First-principles data

[PBEsol] magnesium vanadium nitride (MgVN₂) in R-3m (remark: without LO-TO splitting): highest Γ-point phonon frequency = 712 1/cm
[PET-OMat-S (machine-learned potential)] Mg-La-Co compound MgLa₂Co₂ in P4/mbm (remark: without LO-TO splitting): highest Γ-point phonon frequency = 230 1/cm
[PBEsol] barium nickel germanide (BaNi₂Ge) in P6₃/mmc (remark: without LO-TO splitting): highest Γ-point phonon frequency = 263 1/cm
[PET-OMAD-S (machine-learned potential)] barium strontium indium arsenide (Ba₂SrIn₂As₄) in C2/m (remark: without LO-TO splitting): highest Γ-point phonon frequency = 204 1/cm
[PET-MAD-S 1.6 (machine-learned potential)] Sr-Ca compound Sr₄Ca₃ in I4/mmm (remark: doubtful: it relaxed to a cell whose proportions differ from the given one's by over 8%; without LO-TO splitting): highest Γ-point phonon frequency = 146 1/cm
[PBEsol] strontium silver bismuth selenide (SrAgBiSe₃) in P2₁/m (remark: without LO-TO splitting): highest Γ-point phonon frequency = 161 1/cm
[PBEsol] Pd-Ag-Ga compound Pd₂AgGa in P4/mmm (remark: without LO-TO splitting): highest Γ-point phonon frequency = 222 1/cm
[PET-OMat-S (machine-learned potential)] Hf-Mo-Ru compound Hf₂MoRu in P4/mmm (remark: without LO-TO splitting): highest Γ-point phonon frequency = 191 1/cm